PBEsol predicts that Al2BP3 (space group I-4m2) (+1% uniaxial strain along [100]) has a direction-averaged hole mass mh (harmonic mean) of 0.332 m0, a strain energy of 0.839 meV per atom and a uniaxial stress (tension positive) of 1.568 GPa.